Simulation summary

Si: silicon with 3 Cu added and 1 Si removed, in charge state +1, structure 4be320
functional: PBEsol
ΔE vs. initial structure: -0.55 eV